When zirconium tin oxide (ZrSn2O6) (P-31m) is calculated with DFT-r2SCAN, the formation energy is -2.40 eV/atom.
When CdGaAl3Sb4Se (R3m) is calculated with DD-RSH-CAM with spin-orbit coupling, the computed band gap is 1.25 eV.
When a (10-12)-oriented surface of NiAs-type cobalt monoantimonide is calculated with r2SCAN+rVV10, the surface energy is 1.48 J/m2.
We ran DFT-r2SCAN on intermetallic Ba2Ca2Al15 (R-3m) and found that its surface energy of the lowest termination of the easiest face is 0.51 J/m².
We ran DFT-r2SCAN on the (100) surface of rock-salt HfN (Fm-3m) (remark: on (100), next to Hf) and found that its barrier to splitting adsorbed H2 in r2SCAN is 0.27 eV, its barrier to splitting gaseous H2 in r2SCAN is 0.13 eV, its energy of H2's fragments side by side in r2SCAN is -0.82 eV and its transition-state energy for splitting H2 in r2SCAN is 0.13 eV.
We ran DFT-HSE06 on cubic CdO2 (Pa-3) and found that its computed least direct gap is 3.19 eV and its computed band gap with spin-orbit coupling is 3.15 eV.
When CsAuGeSe3 (C2/m) is calculated with DFT-HSE06, the computed least direct gap is 1.88 eV and the computed band gap with spin-orbit coupling is 1.78 eV.
When the (211) surface of Sc4Ge3 (I-43d) is calculated with DFT-r2SCAN, the surface energy is 1.50 J/m2.